Computed values

crystal & symmetry & functional & remark & average electron effective mass [mₑ] \\
\hline
Zn$_6$S$_2$Te$_3$Se & P1 & r2SCAN meta-GGA & - & 0.14 \\
NaCd$_2$GaSe$_4$ & I$\bar{4}$ & HLE17 & - & 0.21 \\
Sr3GeN3 & R-3 & r2SCAN meta-GGA & - & 0.95 \\
CsFeF$_6$ & R$\bar{3}$m & r2SCAN meta-GGA & doubtful & 6.63 \\
Ba3NiO4 & I4/mmm & HSE06 hybrid DFT & - & 0.93 \\
B$_6$AsP$_3$Sb$_2$ & P1 & DFT (PBEsol) & - & 0.29 \\
CdPb$_3$S$_2$Se$_2$ & Pmm2 & HISS & - & 0.27 \\
Hf$_3$SSe$_5$ & R3 & DFT-LDA & - & 0.44 \\